DFT results

Task: estimate the r2SCAN meta-GGA result for Sn2Si4C5Ge (space group Pmm2, no. 25) (under 5 GPa pressure).
Answer: density of states N(E) averaged over approximately EF ± 0.4 eV 0.065 states/eV per atom

Task: estimate the HSE06 hybrid DFT result for Pb2SnZn3As3Sb3 (space group Cm, no. 8).
Answer: density of states N(E) averaged over approximately EF ± 0.4 eV 0.055 states/eV per atom